* Pb6S5 (C2/m): r2SCAN+rVV10 reflectivity (450 nm) 46 %, reflectivity (550 nm) 42 %, reflectivity (633 nm) 35 %, reflectivity (650 nm) 35 %
* ZrAg2Zn (P4mm): r2SCAN reflectivity (450 nm) 49 %, reflectivity (550 nm) 58 %, reflectivity (633 nm) 64 %, reflectivity (650 nm) 65 %
* Hf2Pt9Sb (P4/mmm): r2SCAN reflectivity (450 nm) 58 %, reflectivity (550 nm) 56 %, reflectivity (633 nm) 56 %, reflectivity (650 nm) 56 %
* Y4Ru3Au (P4/mmm): r2SCAN reflectivity (450 nm) 42 %, reflectivity (550 nm) 48 %, reflectivity (633 nm) 48 %, reflectivity (650 nm) 49 %
* La2Pd4InSb3 (P-4m2): r2SCAN reflectivity (450 nm) 41 %, reflectivity (550 nm) 48 %, reflectivity (633 nm) 47 %, reflectivity (650 nm) 47 %
* L21 Co2ZrSn: r2SCAN reflectivity (450 nm) 52 %, reflectivity (550 nm) 48 %, reflectivity (633 nm) 52 %, reflectivity (650 nm) 50 %
* CaCu2Zn3 (P6/mmm): r2SCAN reflectivity (450 nm) 47 %, reflectivity (550 nm) 76 %, reflectivity (633 nm) 80 %, reflectivity (650 nm) 80 %
* Nb4Sn2CN (P-3m1): r2SCAN reflectivity (450 nm) 47 %, reflectivity (550 nm) 50 %, reflectivity (633 nm) 58 %, reflectivity (650 nm) 60 %
* CaRhPd2In4 (R-3m): r2SCAN reflectivity (450 nm) 40 %, reflectivity (550 nm) 54 %, reflectivity (633 nm) 62 %, reflectivity (650 nm) 62 %
* Th2RuB10 (Pbam): r2SCAN reflectivity (450 nm) 38 %, reflectivity (550 nm) 35 %, reflectivity (633 nm) 38 %, reflectivity (650 nm) 38 %
* As4Te3 (R-3m): r2SCAN+rVV10 reflectivity (450 nm) 81 %, reflectivity (550 nm) 80 %, reflectivity (633 nm) 76 %, reflectivity (650 nm) 76 %
* Ca5Ni4 (C2/m): r2SCAN reflectivity (450 nm) 52 %, reflectivity (550 nm) 50 %, reflectivity (633 nm) 52 %, reflectivity (650 nm) 52 %